First-principles data

* SiOCH, modeled as methylated amorphous SiO2 with 2.8 Si-CH3 and 1.4 OH per nm², reaction [C4H9O3P]H* + MoCl5 → [C4H9O3P]MoCl4* + HCl at a full inhibitor layer of butylphosphonic acid (bound by BuPO3H2 + OH* → PC4H10O3* + H2O; 0.7 per nm²), at a gas pressure of 10 Pa, in a 1.45 nm² simulation cell: transition-state theory on r²SCAN+rVV10 (remark: not checked against measurements; one patch of a glass that a learned potential made; the slab may have a lower form; with estimated vibrations) Arrhenius activation energy of the reaction from the adsorbed state (400 °C) 0.93 eV, log10 of the prefactor of the reaction from the adsorbed state in s⁻¹ (400 °C) 13.2, log10 of the rate constant of the reaction from the adsorbed state in s⁻¹ (400 °C) 6.2, log10 of the reaction probability per collision (400 °C) -1.9
* amorphous Si3N4 with 4.3 NH2 and 4.3 NH per nm², reaction AsH3 → AsH2* + H* (with the H going to the surface's N, opening one of the surface's Si-N bonds), 1.16 nm² cell, gas at 10 Pa: transition-state theory on r²SCAN+rVV10 (remark: this method missed its lab check on sticking probabilities; its edge-sharing tetrahedra may be unusually reactive; one patch of a glass that a learned potential made; the slab has a lower form) Arrhenius activation energy of the reaction from the adsorbed state (250 °C) 1.14 eV, log10 of the prefactor of the reaction from the adsorbed state in s⁻¹ (250 °C) 12.2, log10 of the rate constant of the reaction from the adsorbed state in s⁻¹ (250 °C) 1.2, log10 of the reverse rate constant in s⁻¹ (250 °C) 5.2, log10 of the forward rate per site in s⁻¹, ignoring the reverse reaction (250 °C) -6.6
* clean (110) surface of tungsten, reaction iPrOH → OiPr* + H* (by O-H scission; iPrOH = isopropanol), at a gas pressure of 10 Pa, in a 1.13 nm² simulation cell: transition-state theory on rev-vdW-DF2//r²SCAN+rVV10 (remark: this method missed its lab check on sticking probabilities) Arrhenius activation energy of the reaction from the adsorbed state (250 °C) 0.13 eV, log10 of the rate constant of the reaction from the adsorbed state in s⁻¹ (250 °C) 11.1, log10 of the reverse rate constant in s⁻¹ (250 °C) -3.5, log10 of the reaction probability per collision (250 °C) 0.0
* bare Ru(0001), reaction PhNMe2 → C8H10N* + H* (by C-H scission; PhNMe2 = N,N-dimethylaniline), 1.01 nm² cell, gas at 10 Pa: transition-state theory on r²SCAN+rVV10 (remark: this method missed its lab check on sticking probabilities) Arrhenius activation energy of the reaction from the adsorbed state (250 °C) 0.63 eV, log10 of the prefactor of the reaction from the adsorbed state in s⁻¹ (250 °C) 12.9, log10 of the rate constant of the reaction from the adsorbed state in s⁻¹ (250 °C) 6.8, log10 of the reverse rate constant in s⁻¹ (250 °C) 3.6, log10 of the reaction probability per collision (250 °C) 0.0